Computed values

## Pb4MnSe2Te3 (space group I4mm, #107), biaxially strained by +2.4% in the (001) plane
HSE results
remark: not the ground state
strain along the (001) plane normal: -0.445 %

## GeSi2 (space group Cmcm, #63)
PET-OMat-S (machine-learned potential) results
ΔE_f: 0.46 eV per atom

## CH6BF4N3 (space group R3m, #160)
LDA results
remark: doubtful
orientationally averaged effective hole mass (harmonic average): 3.696 m0

## Cu2SO3 (space group P2_1/c, #14), biaxially strained by +0.8% in the (010) plane
HSE results
calculated energy band gap: 3.44 eV

## ordered Sn0.5Ge0.5Si2C2 (space group Cm, #8), 6 GPa
HSE results
density of states N(E) averaged over approximately E_F ± 0.2 eV: 0.058 states/eV per atom

## Nb12WO33 (space group C2)
LDA results
calculated minimum direct band gap: 2.095 eV

## UPt2In (space group Fm-3m, #225)
MACE-MPA-0 (machine-learned potential) results
remark: not the ground state
cell volume per atom: 20.1 A^3/atom

## Rb3ErV2O8 (space group P-3m1, #164)
GGA-PBEsol results
remark: not the ground state
largest local spin magnetic moment μ_spin: 2.885 Bohr magnetons

## Mg2LaSmCu4 (space group P-6m2, #187), -1% strain applied along the [0001] axis
GGA-PBEsol results
cell volume per atom: 19.5 A^3/atom

## Ga2PAs (space group R-3m)
GGA-PBEsol results
G_H: 46.08 GPa
Young's modulus E in the Hill approximation: 113.6 GPa
elastic stiffness coefficient c11: 135.9 GPa
elastic stiffness coefficient c12: 40.62 GPa
elastic stiffness coefficient c13: 29.64 GPa

## Ti3Pt12Cu (space group P4/mmm), on the lattice of Mn3Pt12Cu
HSE results
density of states N(E) averaged over approximately E_F ± 0.4 eV: 0.457 states/eV per atom

## SrGa2P2 (space group P6_3/mmc, #194)
r²SCAN results
density ρ: 4.293 g/cm3
mean NN distance: 2.568 angstrom
cell length a: 3.908 angstrom
c lattice constant: 16.90 angstrom
mean distance d_avg of the 4 nearest atoms from the Ga site: 2.448 angstrom

## HfZr2VN4 (space group Cm, #8), +0.75% strain applied along the [100] axis
PBEsol+DMFT results
calculated energy band gap: 0.00 eV

## Cu2HgSnSe2S2 (space group Fmm2, #42)
r²SCAN results
cell volume per atom: 23.0 A^3/atom

## W2Co3Cu (space group R-3m, #166)
mBEEF results
ΔE_f: 0.12 eV per atom

## Mg2ZnAl (space group P2_1/m, #11), P21/m ordering, 100% unlike pairs
r²SCAN results
density ρ: 3.151 g/cm3
mean NN distance: 2.709 angstrom

## CsCl-type MnRh, up-up-down spin configuration
AM05 results
density of states N(E) averaged over approximately E_F ± 0.4 eV: 0.997 states/eV per atom
spin polarisation of the electronic states near the Fermi level: 13.25 %
largest local spin magnetic moment μ_spin: 3.440 Bohr magnetons
energy difference ΔE with respect to the FM-initialised solution: -1.224 meV per Mn atom
expt.: MnRh (tetragonal CuAu (L1_0) type, P4/mmm): ordered moment 2.3 μB (for Mn, 77 K, neutron diffraction)

## Ba2CuO2ClBr (space group I4mm, #107)
MACE-MPA-0 (machine-learned potential) results
G_H: 23.22 GPa
Young's modulus E in the Hill approximation: 58.97 GPa
elastic stiffness coefficient c11: 96.17 GPa
elastic stiffness coefficient c12: 45.20 GPa
elastic stiffness coefficient c13: 29.49 GPa
elastic stiffness coefficient c33: 38.13 GPa

## ordered Hf2.5Zr0.5ZnO (space group Amm2, #38)
r²SCAN results
cell length a: 8.769 angstrom
unit-cell parameter b: 3.364 angstrom
c lattice constant: 11.05 angstrom
density ρ: 11.68 g/cm3
mean NN distance: 2.361 angstrom
shortest Zr–neighbor distance in the first coordination shell: 2.289 angstrom

## Cd4BeSTe4 (space group R3m, #160)
GGA-PBEsol results
bulk modulus B_0: 46 GPa

## Rh2MnIn (space group P4/mmm), spins up-up-down
GGA-PBEsol results
largest local spin magnetic moment μ_spin: 3.593 Bohr magnetons
energy difference ΔE with respect to the FM-initialised solution: 31.69 meV per Mn atom
density of states N(E) averaged over approximately E_F ± 0.4 eV: 0.668 states/eV per atom
spin polarisation of the electronic states near the Fermi level: 19.15 %

## La3Cu4Sn4 (space group I-43m, #217)
r²SCAN results
density ρ: 7.389 g/cm3
mean NN distance: 2.775 angstrom
cell length a: 8.015 angstrom
mean distance d_avg of the 4 nearest atoms from the Sn site: 2.668 angstrom

## La3CuSnSe7 (space group P6_3, #173)
HSE results
calculated minimum direct band gap: 2.318 eV

## Y5NiSe4 (space group I4/m, #87), biaxially strained by +1.6% in the (001) plane
PBEsol+DMFT results
largest lasting magnetic moment of any d shell in the paramagnetic regime: 0.052 Bohr magnetons
largest instantaneous d-shell moment m_inst: 1.033 Bohr magnetons
quasiparticle mass enhancement: 1.021